At the GGA-PBEsol level, TaRuRhGa in I-4m2 shows an electronic density of states near the Fermi level (within about 0.2 eV) of 0.282 states/eV per atom, a mean carrier speed at the Fermi energy of 6.347 10⁵ m/s, a polycrystalline shear modulus in the Voigt-Reuss-Hill approximation of 100.9 GPa, a Young's modulus (Voigt–Reuss–Hill average) of 267.2 GPa, an elastic stiffness c11 of 341.1 GPa and an elastic stiffness c12 of 205.8 GPa.
According to SOGGA, Sr2Cu in Pnma has an electronic density of states near the Fermi level (within about 0.4 eV) of 0.831 states/eV per atom.
At the MACE-MPA-0 (machine-learned potential) level, a neutral selenium-on-sulfur antisite (Se<sub>S</sub>) (next to 1 Ta and 2 W) in TaW<sub>3</sub>S<sub>4</sub>Se<sub>4</sub> in Pmm2 (vs. pure elements, 24 atoms/cell) (remark: doubtful: it includes the strain energy of another functional's geometry) shows an E<sub>f</sub> of 0.43 eV.
According to r²SCAN, Cs<sub>2</sub>LiMnO<sub>4</sub> in Cmc2<sub>1</sub> has a theoretical max. energy gap near E<sub>F</sub> of 1.948 eV and a theoretical energy separation between the highest filled and lowest empty states of 1.948 eV.
According to HISS+SOC, the (10-10) surface of KRhSe2 in P-3m1 (13.2 Å film) has an ionization potential of 4.64 eV.
At the HSE12s level, the (0 1 0) surface of Ca<sub>2</sub>Ni in Pnma (film 9.9 angstroms in thickness) shows an electronic density of states near the Fermi level (within about 0.2 eV) of 0.539 states/eV per atom.
According to LDA, lead replacing palladium (Pb<sub>Pd</sub>) in cubic antiperovskite PdCu<sub>3</sub>N (on 1 of 8 sublattice sites) has an electronic density of states near the Fermi level (within about 0.4 eV) of 0.205 states/eV per atom.
According to SG4, the (0 1 0) surface of Cu<sub>2</sub>GeS<sub>3</sub> in Imm2 (film 5.5 angstroms in thickness) has an ionization potential of 4.76 eV.
At the GGA-PBEsol level, the (1 1 0) surface of monoclinic LaNbO<sub>4</sub> (film 14.6 angstroms in thickness) shows a surface formation energy of 0.98 J/m^2.
At the GW (G0W0@r2SCAN) level, BiSF in Pnma shows a theoretical max. energy gap near E<sub>F</sub> of 2.796 eV and a theoretical energy separation between the highest filled and lowest empty states of 2.796 eV.
According to r²SCAN, Ca substituting for Y (next to 6 Zn) in YZnSn in P63/mmc (1 in 12) has an a of 4.460 Å, a cell parameter along the c axis of 16.17 Å, an average distance from the dopant site to its 6 nearest neighbors of 2.939 Å and a ΔV<sub>atom</sub>/V<sub>atom</sub> of 0.232 %.
At the r²SCAN level, ZrInSn<sub>2</sub> in P4/mmm shows an average volume per atom of 23.8 Å³/atom.